Simulation summary

With PBEsol, we obtain for diffusion of the pair of substitutional Si and a vacancy on Al sites along the Σ5 (310)[001] symmetric tilt grain boundary in CsCl-type RhAl (remark: not checked against measurements) a segregation energy of the defect from the RhAl lattice interior (negative = trapped at the boundary) of -0.68 eV.